Calculated properties

Compound & Space group & Case & Theory & Result \\
\hline
ScS(10-10) & P6$_{3}$/mmc & - & r²SCAN & r²SCAN adsorption energy E$_{ads}$ of molecularly adsorbed NH$_{3}$ -1.04 eV \\
BaMgO$_{2}$(21-34) & R-3m & - & r²SCAN & E$_{surf}$ 0.14 J/m² \\
Hf$_{3}$ZrO & C2/m & - & r²SCAN & bulk modulus 140 GPa \\
Ba8As5Cl & I-4 & (110) surface & r²SCAN+rVV10 & E$_{surf}$ 0.62 J/m² \\
Sr$_{3}$P$_{2}$ & I-42d & - & r²SCAN+rVV10 & bulk modulus 38 GPa \\
AgSbSeO$_{2}$F$_{6}$ & P2$_{1}$/c & - & G0W0 from r²SCAN, before the exciton & one-shot GW bandgap before subtracting the exciton binding energy 4.60 eV \\
stannite-type CuZn$_{2}$GaS$_{4}$ & - & - & r²SCAN & mass density 4.27 g cm⁻³; decomposition energy ΔE$_{d}$ (compound minus competing phases) 3 meV atom⁻¹; cohesive energy 3.53 eV per atom \\
K$_{3}$ReN$_{3}$ & P2$_{1}$/c & - & an optimally tuned hybrid (PBE-based, with a spin-orbit correction) & computed band gap indirectness (E$_{dir}$ − E$_{g}$) from the optimally tuned hybrid 0.11 eV \\
TiNi15Al4 & P4/mmm & - & r²SCAN & mass density 7.79 g cm⁻³; decomposition energy ΔE$_{d}$ (compound minus competing phases) 0 meV atom⁻¹; cohesive energy 4.88 eV per atom; DOS at E$_{F}$ 0.57 per eV per atom \\
K$_{3}$In$_{4}$Bi$_{4}$ & Immm & - & r²SCAN+rVV10 & bulk modulus 30 GPa \\
Y4SbS2 & Cmcm & (130) surface & r²SCAN+rVV10 & work function 3.10 eV \\
BiCuOS & P4/nmm & - & HSE06 & formation energy per atom -0.70 eV per atom \\